Simulation summary

Compound & Symmetry & Method & Density of states within about 0.4 eV of the Fermi level [states/eV per atom] \\
\hline
Ni9Al2Si & P4/mmm & PBEsol & 0.990 \\